DFT results

Task: estimate the DFT-r2SCAN result for the (10-10) surface of W5N6 [P63/mcm].
Answer: surface formation energy 3.01 J m-2

Q: What does DFT-r2SCAN give for the (01$\bar{1}$5) surface of Li$_{4}$Sn [R$\bar{3}$m, no. 166]?
A: The surface formation energy is 0.58 J m-2.

Q: What does DFT-r2SCAN give for the (311) surface of FeRu$_{2}$Sn [Fm$\bar{3}$m, no. 225]?
A: The surface formation energy is 2.35 J m-2.

Q: What does r2SCAN+rVV10 give for the (101) surface of Be$_{2}$CuGaSe$_{4}$ [I$\bar{4}$2m, no. 121]?
A: The surface formation energy is 0.74 J m-2.

Task: estimate the r2SCAN+rVV10 result for the (100) surface of CdZn4Se4S [Imm2].
Answer: surface formation energy 0.55 J m-2

Q: What does r2SCAN+rVV10 give for the (111) surface of Pd3Pb2Sb [Cmc21]?
A: The surface formation energy is 1.03 J m-2.

Q: What does r2SCAN+rVV10 give for the (001) surface of Sb$_{3}$Se$_{6}$Y [P2$_{1}$/m, no. 11]?
A: The surface formation energy is 0.25 J m-2.

Task: estimate the r2SCAN+rVV10 result for the (10$\bar{1}$1) surface of Bi$_{2}$S$_{3}$Sb$_{2}$ [R$\bar{3}$m, no. 166] (remark: perhaps lowered by a distortion).
Answer: surface formation energy 0.47 J m-2

Task: estimate the r2SCAN+rVV10 result for the (011) surface of gamma-trimeric sulfur trioxide.
Answer: surface formation energy 0.13 J m-2

Q: What does DFT-PBEsol give for the (211) surface of Sc2AgSi2 [P4/mbm]?
A: The surface formation energy is 1.50 J m-2.

Q: What does DFT-r2SCAN give for the (120) surface of Al$_{2}$MgN$_{4}$Si [Pmn2$_{1}$, no. 31]?
A: The surface formation energy is 2.24 J m-2.

Task: estimate the DFT-r2SCAN result for the (010) surface of HgO$_{4}$Zn$_{3}$ [Pmn2$_{1}$, no. 31].
Answer: surface formation energy 0.80 J m-2